We ran PBEsol on the amorphous phase of Ru45W30N25 (generated by melt quenching) (remark: a learned potential made the glass) and found that its d_min(N–N) is 2.43 Å, its d_min(N–W) is 1.90 Å, its d_min(N–Ru) is 1.92 Å, its d_min(W–W) is 2.59 Å, its d_min(W–Ru) is 2.39 Å and its d_min(Ru–Ru) is 2.37 Å.